Simulation summary

A V_{O}^0 center (next to 3 Cr and 1 Mn) in Mn2Cr3FeO8 (#166) (28-atom cell, from the pure elements) was studied in r2SCAN, where its defect formation enthalpy ΔHf equals 5.52 eV.

A Zn_{Tl} center in Tl2AlF5 (#63) (1 in 8) was studied in MACE-MPA-0 (machine-learned potential) (remark: doubtful), where its substitutional energy equals 1.90 eV.